Simulation summary

Within r2SCAN meta-GGA, Na4AgHg2Cd (space group P-4m2) is found to have a density of 6.51 g/cm³, a cohesive energy of 1.29 eV/atom and a states at Fermi level of 0.41 per eV per atom.
NaU3O8 (space group P-62m) was studied in r²SCAN+rVV10, where its formation energy equals -3.36 eV/atom.
Ba3Fe2O7 (space group Ccce) was studied in r²SCAN+U, where its net magnetic moment equals 0.67 μB/atom.
Ba15 Ni2 P2 (space group Immm) was studied in r2SCAN meta-GGA, where its net magnetic moment equals 0.05 μB/atom.
Within r2SCAN meta-GGA, Li3BN2 (space group P42/mnm) is found to have a net magnetic moment of 0.00 μB/atom.
Within r²SCAN+U, Fe1 H2 Na1 O5 Te1 (space group Ima2) is found to have a largest atomic moment of 4.06 μB, a magnetisation of 0.00 T and a lead of parallel spins over the best other order of -16 meV per magnetic atom.
Ag2 Hg1 I4 (space group I-4) was studied in HSEsol, where its net magnetic moment equals 0.00 μB/atom.
Within r2SCAN meta-GGA, KPdRuF7 (space group C2/c) is found to have a formation energy of -2.07 eV/atom.